At the r²SCAN level, Ga2Al2PAs3 in P-4m2 (+1% biaxial strain in the (001) plane, other dimensions held) shows an average nearest-neighbor distance of 2.444 Å, a shortest center-to-vertex distance in the Al coordination polyhedron of 2.413 Å and a distance from Al to its farthest first-shell neighbor of 2.462 Å. At the vdW-DF-cx level, HfZrC2O8 in I-4m2 (at 1.5 GPa) shows a directionally averaged hole effective mass (harmonic mean) of 2.078 m₀. According to LDA, HfTa2NbC4 in I4/mmm ((110)-plane biaxial strain: +2.25%) has a density of states N(E) averaged over approximately EF ± 0.2 eV of 0.308 states/eV per atom. At the PBEsol level, ordered Cd0.5Hg0.5Te in P-4m2 (uniaxial strain ε = +1% along [100]) shows an atomic volume of 34.5 Å3/atom. According to PBEsol+D3(BJ), Al2NP in P3m1 ((0001)-plane biaxial strain: +1%) (remark: without LO-TO splitting) has a highest Γ-point phonon frequency of 649 cm^-1. At the PBEsol level, RuCoSi4 in R-3m (at 8 GPa) shows an atomic volume of 13.1 Å3/atom. At the PBEsol level, GaAl2P3 in P3m1 ((11-20)-plane biaxial strain: -0.5%) shows a lattice parameter a of 3.850 Å, a unit-cell parameter c of 9.409 Å, a calculated density of 2.966 g/cm3, an average nearest-neighbor distance of 2.355 Å, a shortest center-to-vertex distance in the P coordination polyhedron of 2.352 Å and a distance from P to its farthest first-shell neighbor of 2.363 Å. According to PBE, MgMnOSe in Pm ((010)-plane biaxial strain: +1%) has an atomic volume of 15.6 Å3/atom. At the r²SCAN level, RuCo4Si10 in C2/m (uniaxial strain ε = +1.5% along [010]) shows a density of states N(E) averaged over approximately EF ± 0.4 eV of 0.288 states/eV per atom, an E_strain of 1.910 meV/atom and a uniaxial stress (+ tensile, − compressive) of 3.228 GPa. As measured, unstrained FeAs (MnP type, Pnma) has an ordered moment of 0.5 μB (for Fe, double helix magnetic order). At the PBEsol level, MnP-type FeAs ((001)-plane biaxial strain: +1.5%) shows a highest spin moment of any atom of 0.993 μ_B and a half-trace of the in-plane stress tensor (compression negative) of 4.320 GPa. At the optB88-vdW level, α-AgF2 (+3% (001) biaxial strain, out-of-plane dimension fixed) shows a density of states N(E) averaged over approximately EF ± 0.4 eV of 0.519 states/eV per atom, an E_strain of 9.363 meV/atom and a half-trace of the in-plane stress tensor (compression negative) of 4.078 GPa. At the SevenNet-0 (machine-learned potential) level, Ce2SnSiO8 in I-4m2 (+1% biaxial strain in the (110) plane) shows an E_strain of 1.488 meV/atom and a half-trace of the in-plane stress tensor (compression negative) of 1.694 GPa. At the r²SCAN level, elpasolite Cs2LiLaI6 (remark: without LO-TO splitting) shows a highest Γ-point phonon frequency of 181 cm^-1. At the PET-MAD-S 1.6 (machine-learned potential) level, an atomically thin sheet of WSe2 shows an average two-dimensional elastic modulus E2D of 108.5 N/m. As measured, Ag3Sn (Pmmn) has a formation enthalpy of -16.8 kJ/mol, or -0.0435 eV/atom (298 K). According to r²SCAN, Ag3Sn in P-6m2 (remark: doubtful: it includes the strain energy of another functional's geometry) has a formation energy per atom of 0.17 eV per atom. At the RPBE level, Ag3ClBr2 in P-3m1 shows a G_Hill of 5.51 GPa, an isotropic Young's modulus in the Voigt–Reuss–Hill (VRH) scheme of 15.55 GPa, a single-crystal elastic constant C11 of 35.83 GPa, a single-crystal elastic constant C12 of 24.68 GPa and a single-crystal elastic constant C13 of 26.51 GPa. At the MACE-MPA-0 (machine-learned potential) level, TiSiO4 in F-43m shows a lowest zone-center optical phonon frequency (negative if imaginary) of -57.97 cm^-1. At the PBE level, V2Ni in Fm-3m shows an atomic volume of 14.5 Å3/atom. At the r²SCAN level, ordered AlAs0.5Sb0.5 in R3m (uniaxial strain ε = +1% along [11-20]) shows a calculated band gap of 0.81 eV. At the PBEsol level, Cu2CoNi in Fm-3m (at 6 GPa) shows a calculated band gap of 0.00 eV. At the MACE-MPA-0 (machine-learned potential) level, Hf2ZrSn3N8 in P1 shows a lowest zone-center optical phonon frequency (negative if imaginary) of 59.77 cm^-1. According to WC, HfTi3O8 in C2/m (+1.5% uniaxial strain along [001], other dimensions held) (remark: doubtful) has a CBM effective mass of 0.93 m₀. According to PBEsol, ZrNiSi2 in Pmn21 (+1% biaxial strain in the (001) plane) has a distance from Zr to its farthest first-shell neighbor of 3.409 Å and a strain along the (001) plane normal of -0.760 %. According to PBE, PbZn3S4 in R3m has a directionally averaged hole effective mass (harmonic mean) of 0.616 m₀.